Simulation summary

With PET-MAD-S 1.6 (machine-learned potential), we obtain for rhombohedral CaSiCl6 [R-3] a lowest optical phonon at the zone centre (negative if imaginary) of 101.6 cm⁻¹.
Calculations on cubic LiLuNiSi [F-43m] with LDA yield a lowest optical phonon at the zone centre (negative if imaginary) of 192.1 cm⁻¹.
With PET-OMAD-S (machine-learned potential), we obtain for tetragonal V5Ru3 [P4/mmm] a lowest optical phonon at the zone centre (negative if imaginary) of 88.93 cm⁻¹.
Calculations on Co4InSn2Sb [I4/mmm] with PBEsol yield a lowest optical phonon at the zone centre (negative if imaginary) of -123.5 cm⁻¹.
With PET-MAD-S 1.6 (machine-learned potential), we obtain for tetragonal AgCd6Sn [P4/mmm] a lowest optical phonon at the zone centre (negative if imaginary) of 20.15 cm⁻¹.
Calculations on cubic SrGeBr6 [Fm-3m] with PBEsol yield a lowest optical phonon at the zone centre (negative if imaginary) of -42.41 cm⁻¹.
With PET-OMat-S (machine-learned potential), we obtain for CoNi2Cu2Al5 [P4mm] a lowest optical phonon at the zone centre (negative if imaginary) of 86.61 cm⁻¹.
Calculations on Ti5SnGa2O2 [Amm2] with MACE-MPA-0 (machine-learned potential) yield a lowest optical phonon at the zone centre (negative if imaginary) of 42.85 cm⁻¹.
With r2SCAN, we obtain for tetragonal RbLiZnTe2 [I-4m2] a lowest optical phonon at the zone centre (negative if imaginary) of 58.41 cm⁻¹.
Calculations on tetragonal LiNi2Al [P4/mmm] with PBEsol yield a lowest optical phonon at the zone centre (negative if imaginary) of 186.1 cm⁻¹.
With PET-OMat-S (machine-learned potential), we obtain for monoclinic W2Hf2C3 [C2/m] a lowest optical phonon at the zone centre (negative if imaginary) of 118.0 cm⁻¹.
With PET-OMAD-S (machine-learned potential), we obtain for monoclinic Y4SnBiS2 [P2/m] a lowest optical phonon at the zone centre (negative if imaginary) of 61.34 cm⁻¹.
With SevenNet-0 (machine-learned potential), we obtain for tetragonal KSbSe2 [P4/mbm] a lowest optical phonon at the zone centre (negative if imaginary) of -57.91 cm⁻¹.
With PET-OMat-S (machine-learned potential), we obtain for tetragonal ordered NaIn0.5Al0.5Te2 [I-4] (remark: doubtful: it relaxed to a cell whose proportions differ from the given one's by over 8%) a lowest optical phonon at the zone centre (negative if imaginary) of 32.55 cm⁻¹.
Calculations on triclinic GeSeTe [P1] with rev-vdW-DF2 yield a lowest optical phonon at the zone centre (negative if imaginary) of 38.88 cm⁻¹.
Calculations on hexagonal NbFeAs [P-62m] with LDA (remark: not the ground state) yield a lowest optical phonon at the zone centre (negative if imaginary) of 83.03 cm⁻¹.